Within DFT-r2SCAN, TaNi6Cu in P-6m2 is found to have a mean interband ε2 from 800 to 2500 nm of 58.

La4C2S in R-3m was studied in r2SCAN+rVV10, where its mean interband ε2 from 800 to 2500 nm equals 11.

Within DFT-r2SCAN, Bi2Pd3S2 in C2/m, monoclinic is found to have a mean interband ε2 from 800 to 2500 nm of 27.

Al2TbSi2 in P-3m1, trigonal was studied in DFT-r2SCAN, where its mean interband ε2 from 800 to 2500 nm equals 16.

Within DFT-r2SCAN, CaScAs in I4/mmm is found to have a mean interband ε2 from 800 to 2500 nm of 7.8.

Within DFT-r2SCAN, AgCu3Sc2 in P4mm, tetragonal is found to have a mean interband ε2 from 800 to 2500 nm of 16.

Within DFT-r2SCAN, SnZr4Si in P4/mcc, tetragonal is found to have a mean interband ε2 from 800 to 2500 nm of 33.

Within DFT-r2SCAN, Ti2VNi9 in P4/mmm is found to have a mean interband ε2 from 800 to 2500 nm of 36.

ThCr2Ge2 in I4/mmm was studied in DFT-r2SCAN, where its mean interband ε2 from 800 to 2500 nm equals 14.

Within DFT-r2SCAN, Pt2LaSbAs in P4/nmm, tetragonal is found to have a mean interband ε2 from 800 to 2500 nm of 30.

Within DFT-r2SCAN, MnTi2Zr in Immm, orthorhombic is found to have a mean interband ε2 from 800 to 2500 nm of 34.

Within DFT-r2SCAN, Al5ZnHf2 in Pbam, orthorhombic is found to have a mean interband ε2 from 800 to 2500 nm of 30.

Ru5CoV4 in P4/mmm, tetragonal was studied in DFT-r2SCAN, where its mean interband ε2 from 800 to 2500 nm equals 53.

Within DFT-r2SCAN, HfScGe in P4/nmm, tetragonal is found to have a mean interband ε2 from 800 to 2500 nm of 25.

PtCoSi4 in P4/mmm, tetragonal was studied in DFT-r2SCAN, where its mean interband ε2 from 800 to 2500 nm equals 25.

Ru5Sc2B2As in P4/mbm, tetragonal was studied in DFT-r2SCAN, where its mean interband ε2 from 800 to 2500 nm equals 28.